Calculated properties

With PBE+rVV10L, we obtain for TiSnTe₄ (No. 74) (remark: doubtful: it includes the strain energy of another functional's geometry) a formation enthalpy of -0.37 eV/atom.
With PBEsol, we obtain for the (110) surface of rock-salt LaTe (Fm-3m) (11.3 Å film) a surface energy per unit area of 0.82 J m⁻².